| compound | symmetry | theory | result |
|---|---|---|---|
| C7H6N4S | P-1 | r2SCAN+rVV10 | mean Bader basin volume (C) 9.1 Å³; mean Bader basin volume (H) 6.6 Å³; mean Bader basin volume (N) 15.8 Å³; mean Bader basin volume (S) 21.5 Å³ |
| La2Cu2P3 | C2/m | DFT (r2SCAN) | colour CIELAB (L*) 72; colour CIELAB (a*) -2; colour CIELAB (b*) 1; colour CIELAB (C*) 2 |